## CoSi2(001)/Pca2_1-Hf0.5Zr0.5O2(001)/CoSi2(001) junction in short circuit with Si termination of both electrodes, 8 cation planes thick, ordered alloy, fluorite-type CoSi2 strained to fit the film, abrupt single-domain model, polarization counted from cubic fluorite, with 1/2 O removed and 1/2 F added for each outermost cation at its top interface
PBEsol with a finer k-mesh on r2SCAN+rVV10 geometries results
remark: not checked against measurements; the electrode is strained by up to 5.1%
up-polarity energy with respect to down polarity: -0.12 J m-2

## short-circuited TiN(111)/wz-Al0.67Sc0.33N(0001)/TiN(111) heterostructure with each electrode terminated by its Ti plane, 8 cation planes thick, ordered alloy with zigzag chains of the rarer cation, rock-salt TiN strained to fit the film, single domain, with Ga in place of all the outermost cations at its top interface
RPBE on r2SCAN+rVV10 geometries results
remark: not checked against measurements; the electrode is strained by up to 5.6%; an interface reacted
up-polarity energy with respect to down polarity: -1.22 J m-2

## a shorted capacitor of polar (Pca21) ZrO2 (001) between Ti-ended TiN(111) electrodes, 8 cation planes thick, rock-salt TiN strained to fit the film, abrupt single-domain model, polarization counted from cubic fluorite, with 1/2 O removed and 1/2 F added for each outermost cation at its top interface
spin-polarized r2SCAN+rVV10 on geometries relaxed without spin results
remark: not checked against measurements
up-polarity energy with respect to down polarity: -0.28 J m-2

## tetragonal P4mm PbZr0.5Ti0.5O3(001) ferroelectric capacitor with Au(001) electrodes under short-circuit boundary conditions, 16 cation planes thick, ending in (Zr,Ti)O2 below and PbO above, ordered alloy, fcc Au strained to fit the film, abrupt single-domain model
LDA on r2SCAN+rVV10 geometries results
remark: not checked against measurements
up-polarity energy with respect to down polarity: -0.47 J m-2